crystal  space group  case  functional  remark  surface energy [J/m²]
orthorhombic CdSnN2  -  (120) facet  r2SCAN  may be polar  1.31
SmMoN3  R3c  (01-15) facet  r2SCAN  may be polar  1.55
BaHgSe2  Pca21  (001) facet  r2SCAN  -  0.34
FeCoP2  P21/m  (101) facet, spin-paired calculation  r2SCAN  -  1.89